First-principles data

Q: What does r²SCAN on HSE06 geometries give for S on O's site in MgO (Fm-3m) (charge +1, spin 1/2, about D2h symmetry, nucleus: Mg with 6 O at 2.10 to 2.11 Å, 3.63 Å from the atom with the most spin, mean of 4 alike)?
A: The ²⁵Mg NQCC is -0.36 MHz and the Voronoi atomic spin population ρ is -0.002 electrons.